Simulation summary

Compound & Space group & Case & Functional & Remark & Result \\
\hline
WTi₃Mo₂C₆ & C2/m & neutral missing Ti atom (v(Ti)) (site 2 of 2), 36-atom cell, from the pure elements & HSE & doubtful: it includes the strain energy of another functional's geometry & E_f 5.8 eV \\
Sr₄Cu₂Al₃ & C2/m & - & r²SCAN & - & cell volume per atom 28 Å³/atom \\
LaAu₂GaSi (1 0 0) surface & P4/nmm & 10.8 Å film & PBEsol+D3(BJ) & doubtful: it includes the strain energy of another functional's geometry & E_surf 1.8 J/m2 \\
MgV₂Ga₄ & I4/mmm & - & r2SCAN+SOC & - & near-Fermi-level density of states (DOS, window half-width ≈ 0.4 eV) 0.500 states/eV per atom \\
GdLa₃O & Cmmm & Sc substitutional on Gd (Sc(Gd)), 1 in 6 & PET-OMat-S (machine-learned potential) & - & energy of substitution 0.0 eV \\
Cs₂In₂As₂S & - & film, in (110) orientation,, about 12 Å thick (on the ordered crystal's own axes), with Rb for the outermost Cs & DFT-LDA & - & computed lowest direct bandgap 1.096 eV \\
Al2GeO5 & Pnnm & - & HSE06+BSE & - & optical reflectivity at a wavelength of 589 nm 7.461 %; RI at 589 nm 1.752 \\
Na₂TlSbI₆ & R3 & Ag substitutional on Na (Ag(Na)) (site 1 of 2), 1 in 8 & GGA-PBEsol & - & energy of substitution 2.3 eV \\
Sc5CoNi4 & P4/mmm & - & GGA-PBEsol & - & near-Fermi-level density of states (DOS, window half-width ≈ 0.2 eV) 0.639 states/eV per atom; spin polarisation in the vicinity of the Fermi level 3.75 %; shear modulus (VRH average) 55.41 GPa; VRH Young's modulus 144.2 GPa; c11 198.2 GPa; c12 80.31 GPa \\
Zr₂TaSi₂ (1 0 0) surface & P4/mbm & 17.1 Å film & HSE & doubtful: it includes the strain energy of another functional's geometry & E_surf 2.8 J/m2 \\
potassium manganate(VII) & Pnma & (0 0 1) face, 3.7 Å film & r²SCAN & - & computed VBM–CBM gap 2.4 eV \\
Ga2TeSe & Pnma & sheet, 1 layer & r2SCAN+rVV10 & - & conduction band minimum below the vacuum level 3.8 eV \\
Pd₈InGa₂ (0 0 1) surface & Immm & 18.2 Å film & mBEEF & - & work function φ 4.9 eV \\
Nb₃S & C2 & - & SOGGA & - & near-Fermi-level density of states (DOS, window half-width ≈ 0.4 eV) 0.639 states/eV per atom \\
Ru₄GeSi₃ & P4/mmm & Ga substitutional on Ge (Ga(Ge)), 1 in 4 & BEEF-vdW & doubtful: it includes the strain energy of another functional's geometry & energy of substitution -0.5 eV \\
HMnCl₃ & P-1 & neutral missing Cl atom (v(Cl)) (site 2 of 3), 30-atom cell & PBEsol+DMFT & not the ground state & max. long-lived d moment (PM state) 4.872 μB; maximum instantaneous local moment of a d shell 4.885 μB \\